Computed values

When HfPdPtAl (F-43m) is calculated with DFT-r2SCAN, the density of states at the Fermi level with spin-orbit coupling is 0.49 per eV per atom.

We ran DFT-r2SCAN on LaZrPt (P4/nmm) and found that its density of states at the Fermi level with spin-orbit coupling is 0.81 per eV per atom and its atomisation energy per atom including spin-orbit effects is 5.77 eV/atom.